formula, space group, system, method, result
Y4C2SSe, P-6m2, -, DFT (r2SCAN), volume 19.8 A^3/atom
monoclinic PdSiS₃, C2/m, under uniaxial strain of -2.25% in the [010] direction, DFT (LDA), volume 19.2 A^3/atom
In3AlP4, I-42m, -, DFT (r2SCAN), a-axis lattice constant 5.796 Å; lattice parameter c 11.57 Å; density 4.232 g/cm³; mean NN distance 2.445 Å; mean In–neighbor distance (4 nearest neighbors) 2.554 Å
rhombohedral GaAl₃N₄, R3̄m, "ε = +1.5% along [11̄00], all other strain components zero", DFT (r2SCAN), "elastic strain energy 3.481 meV per atom; σ (uniaxial, tension positive) 8.912 GPa"